Compound, Space group, System, Functional, Remark, Result
YPd2Sn, Fm-3m, at 7.5 GPa, HSE06 hybrid DFT, -, density of electronic states g(E) within roughly 0.2 eV on either side of the Fermi level 0.394 states/eV per atom; avg. Fermi velocity vF 6.282 10⁵ m/s
CrCo₂Al, Fm-3m, "+2% biaxial strain in (001), no Poisson relaxation", HSE06 hybrid DFT, -, density of electronic states g(E) within roughly 0.2 eV on either side of the Fermi level 0.719 states/eV per atom; spin polarization ratio near the Fermi energy -60.77 %; maximum atom-resolved spin moment 2.606 Bohr magnetons
InNbO4, P2/c, at 4 GPa, HSE06 hybrid DFT, -, calculated direct band gap 5.097 eV
Mg2AsH, R-3m, -, HSE06 hybrid DFT, -, ΔEf -0.25 eV/atom
Y₂RuNi, P4/mmm, -, DFT (PBEsol), -, ΔEf -0.34 eV/atom
GeSe₂O₈, C2/m, -, rVV10, -, B0 21 GPa
Hg3Zn2S5, R3m, -, DFT (PBEsol), -, "stiffness matrix element C44 18.35 GPa; Poisson's ratio (Voigt–Reuss–Hill average) 0.359; speed of sound (longitudinal, polycrystalline) 3.760 km s⁻¹; polycrystalline shear wave velocity 1.764 km s⁻¹; Debye temperature from elastic constants 208.6 K"
TaMnRh2, P4/mmm, -, DFT-LDA, doubtful: it includes the strain energy of another functional's geometry, ΔEf -0.37 eV/atom